Computed values

Q: What does PET-OMAD-S (machine-learned potential) give for rhombohedral AgAl4 (space group R-3m) (under uniaxial strain of +2% in the [11-20] direction)?
A: The strain energy per atom is 1.596 meV atom⁻¹ and the uniaxial stress (tension positive) is 1.524 GPa.

Q: What does rVV10 give for trigonal InGaTe2 (space group P3m1) (-2.4% (0001) biaxial strain)?
A: The strain energy per atom is 7.925 meV atom⁻¹ and the average in-plane stress (σxx + σyy)/2 (tensile > 0) is -1.578 GPa.

Task: estimate the PET-OMAD-S+D3(BJ) (machine-learned potential) result for orthorhombic BaZnO2 (barium zinc oxide) (space group Cmcm) (+2% equibiaxial strain in (010), other strain components zero).
Answer: strain energy per atom 8.205 meV atom⁻¹ and average in-plane stress (σxx + σyy)/2 (tensile > 0) 4.192 GPa

Task: estimate the GFN1-xTB (tight binding) result for rhombohedral In3Al2P2As3 (space group R3m) (-0.5% (0001) biaxial strain).
Answer: strain energy per atom 0.405 meV atom⁻¹ and average in-plane stress (σxx + σyy)/2 (tensile > 0) -0.527 GPa

Task: estimate the rVV10 result for monoclinic Hf2S3Se (space group Pm) (-2.25% equibiaxial strain in (100), other strain components zero).
Answer: strain energy per atom 12.27 meV atom⁻¹ and average in-plane stress (σxx + σyy)/2 (tensile > 0) -3.884 GPa

Task: estimate the DFT-LDA result for rhombohedral InGa3Te2Se2 (space group R3m) (+1% (0001) biaxial strain).
Answer: strain energy per atom 1.481 meV atom⁻¹ and average in-plane stress (σxx + σyy)/2 (tensile > 0) 0.867 GPa

Q: What does PET-OMat-S (machine-learned potential) give for hexagonal GaAl2N3 (space group P63mc) (-1% (0001) biaxial strain)?
A: The strain energy per atom is 3.096 meV atom⁻¹ and the average in-plane stress (σxx + σyy)/2 (tensile > 0) is -4.590 GPa.

Q: What does SevenNet-0 (machine-learned potential) give for rhombohedral YScAl2N4 (space group R3m) (-2.4% (10-10) biaxial strain)?
A: The strain energy per atom is 9.747 meV atom⁻¹ and the average in-plane stress (σxx + σyy)/2 (tensile > 0) is -6.689 GPa.

Q: What does GFN1-xTB (tight binding) give for 4H hexagonal metallic silver (under uniaxial strain of -1.2% in the [11-20] direction)?
A: The strain energy per atom is 0.342 meV atom⁻¹ and the uniaxial stress (tension positive) is -0.622 GPa.

Task: estimate the DFT (PBEsol) result for monoclinic Zn2Ge2P3Sb (space group C2) (under uniaxial strain of -3.6% in the [010] direction).
Answer: strain energy per atom 6.775 meV atom⁻¹ and uniaxial stress (tension positive) -2.691 GPa

Task: estimate the MACE-MPA-0 (machine-learned potential) result for tetragonal YbNi2Si2 (space group I4/mmm) (-1.5% (100) biaxial strain).
Answer: strain energy per atom 4.823 meV atom⁻¹ and average in-plane stress (σxx + σyy)/2 (tensile > 0) -3.497 GPa

Task: estimate the DFT (PBEsol) result for tetragonal InGaAl2P4 (space group P-42m) (under uniaxial strain of +0.8% in the [001] direction).
Answer: strain energy per atom 0.325 meV atom⁻¹ and uniaxial stress (tension positive) 0.616 GPa